Computed values

the gas-phase reaction Ca(guan)2 → Ca(guan) + guan (guan: N,N'-diisopropyl-2-dimethylamidoguanidinato) was studied in PBE0-D3(BJ), where its shortest Ca-N distance to the leaving group in the reactant geometry equals 2.325 angstrom, its longest Ca-N bond length to the leaving ligand in the reactant equals 2.334 angstrom, its total bond order to the leaving ligand (Wiberg-Mayer analysis) equals 0.38, its net charge on the dissociating ligand in the undissociated reactant from Bader analysis equals -0.80 e and its electronic bond dissociation energy without fragment relaxation equals 475 kJ mol⁻¹.